Calculations on the (110) surface of Ca3Ga4Si2 (space group C2/m) (7.8 Å film) with GGA-PBEsol yield a density of states within about 0.2 eV of the Fermi level of 0.519 states/eV per atom.
With MS-B86bl, we obtain for a Ca atom occupying a Pt lattice site (Ca_Pt) (site 3 of 3) in tetragonal AlPt3 (space group P4/mbm, no. 127) (1/24 substitution) (remark: doubtful: a label or description may not fit the structure that was computed) a density of states within about 0.4 eV of the Fermi level of 0.455 states/eV per atom.